crystal; space group; system; method; result
IrZn2; I4/mmm; (001) surface; r²SCAN; electron work function 3.72 eV
ZnReN3; R3c; -; r²SCAN; "density ρ 8.92 g cm⁻³; energy relative to competing phases 222 meV/atom; cohesive energy 4.56 eV atom⁻¹"
Cr4Ti5GeO18; P-1; -; HSEsol; calculated electronic band gap 3.34 eV
rhombohedral LaY(BF₄)₆; R-3; -; r²SCAN; bulk modulus 16 GPa
Zr2InN; P63/mmc; -; r2SCAN with the coupling to phonons; linear specific heat coefficient at the r2SCAN level 5.51 mJ/(mol K²)
CaAg4Sb2; R-3m; -; r²SCAN; "density ρ 7.58 g cm⁻³; energy relative to competing phases 22 meV/atom; cohesive energy 2.99 eV atom⁻¹; density of states at the Fermi energy 0.13 per eV per atom"
Al3BC; P63/mmc; -; HSE06; calculated electronic band gap 0.00 eV
HgW2Se4; P-3m1; -; HSE06 with spin-orbit coupling; calculated electronic band gap 0.79 eV
cubic ZnRh₂Te₄; Fd-3m; -; r2SCAN+rVV10; bulk modulus 79 GPa
monoclinic Li₇V₂O₆F₃; C2/m; -; r2SCAN+U; "shear modulus G 71 GPa; Young's modulus (Y) 172 GPa"
orthorhombic K₂Cd₃Te₄; Ibam; -; r²SCAN; formation enthalpy -0.82 eV atom⁻¹
hexagonal Hf₅Al₃N; P6₃/mcm; (21-30) slab; r²SCAN; E_surf 2.16 J/m^2
monoclinic Fe₂IrH₆; P2₁/c; -; r²SCAN; "density ρ 7.43 g cm⁻³; energy relative to competing phases 202 meV/atom; cohesive energy 3.24 eV atom⁻¹; density of states at the Fermi energy 0.04 per eV per atom"
trigonal TaMoCN; P3m1; -; r²SCAN; formation enthalpy -0.68 eV atom⁻¹
tetragonal AgCdSbSe₄; I-4; -; TASK; TASK-calculated energy separation between the lowest direct gap and the fundamental gap 0.00 eV
tetragonal TiV₂Cu; P4/nmm; (110) slab; r²SCAN; electron work function 4.54 eV